Calculations on ZrVP (#139) with r²SCAN yield a mean absorption cross section per unit volume of a small sphere in water at wavelengths from 700 to 1350 nm of 4.7 μm² per μm³ and a mean absorption cross section per unit volume of a small sphere in water at wavelengths from 400 to 700 nm of 13.2 μm² per μm³.
With r²SCAN+rVV10, we obtain for Gd<sub>2</sub>SnO<sub>2</sub>Cl<sub>4</sub> (#99) a highest magnetic moment on any atom of 6.87 Bohr magnetons, a saturation magnetization of 0.00 T and a min(E<sub>non</sub>-FM) − E<sub>FM</sub> of -5 meV per magnetic atom.
With r²SCAN, we obtain for CsGaSCl2 (Immm) a cell volume per atom of 34 A^3/atom.
With r²SCAN+rVV10, from the optical spectrum, we obtain for LuBiTe (#129) an intraband plasma energy ħω_p of 4.76 eV.
With r²SCAN+rVV10, we obtain for RbK2Hg3 (Cmcm) an energy width ΔE of the transparent range above the lowest plasmon resonance of 0.39 eV, a photon-energy span of the hyperbolic band of 0.42 eV, a C* of 60, a CIE L* of 76, a CIE a* of 3 and a b* (yellowness/blueness) of 60.
Calculations on MnIr<sub>4</sub> (#87) with LDA yield a TD-DFT optical penetration depth δ<sub>p</sub> at λ = 30.4 nm of 14.8 nm, a TD-DFT optical penetration depth δ<sub>p</sub> at λ = 58.4 nm of 3.9 nm, a reflectance at a wavelength of 30.4 nm from time-dependent density functional theory of 2.1 % and a reflectance at a wavelength of 58.4 nm from time-dependent density functional theory of 29.4 %.
Calculations on Li<sub>7</sub>NbTe<sub>2</sub> (#129) with r²SCAN yield a highest magnetic moment on any atom of 0.22 Bohr magnetons, a saturation magnetization of 0.00 T, a magnitude of the spin polarisation P at the Fermi energy of 0.0 % and a min(E<sub>non</sub>-FM) − E<sub>FM</sub> of -13 meV per magnetic atom.
Calculations on double perovskite Ba<sub>2</sub>InNbO<sub>6</sub> with r²SCAN, of the electrons alone, at long wavelengths yield a refractive index n of 2.129 and a double refraction of 0.000.
With r²SCAN, we obtain for Cs<sub>2</sub>MoAs<sub>2</sub> (#148) a mass density of 4.96 g/cc, an E<sub>compound</sub> − E<sub>competing</sub> phases of 246 meV atom⁻¹, a cohesion energy of 2.82 eV/atom and a DOS at the Fermi level of 0.71 per eV per atom.
Calculations on Pd<sub>2</sub>Be (#139) (element: Be) with PBEsol, harmonic yield a PBEsol frequency of the lowest zone-center optical mode (imaginary given as negative) of 109 1/cm, a PBEsol wavenumber of the highest mode at q = 0 with no LO-TO correction of 442 1/cm, a lowest phonon frequency at cell-doubling q-points (PBEsol, negative if imaginary) of 73 1/cm, a PBEsol minimum phonon frequency ω<sub>min</sub> (negative if imaginary, otherwise set to 0) of 0 1/cm, a PBEsol highest phonon frequency ω<sub>max</sub> of 447 1/cm and an average phonon frequency (PBEsol) of 233 1/cm.
With vdW-DF3-opt2, we obtain for SrH (P4/nmm) a cell volume per atom of 26 A^3/atom.
With HSE06, we obtain for K<sub>3</sub>Be<sub>2</sub>F<sub>7</sub> (#20) a computed energy band gap of 9.3 eV.